Calculated properties

compound; symmetry; case; method; remark; result
monoclinic In4Se3S; C2/m; -; PET-OMAD-S+D3(BJ) (machine-learned potential); -; K_0 35 GPa
rhombohedral In4NPAs2; R3m; -; r2SCAN; -; N(E) within ~0.4 eV of E_F 0.068 states/eV per atom
monoclinic Mg4SSeTe2; Pm; point defect P_Se, 1 in 4; PBE0; doubtful; net magnetic moment of the simulation cell (spin only) 1 μ_B
hexagonal K3As; P63/mmc; point defect Se_As, 1 in 6; LDA; doubtful; "net magnetic moment of the simulation cell (spin only) 0.000 μ_B; maximum local spin moment 0.000 μ_B"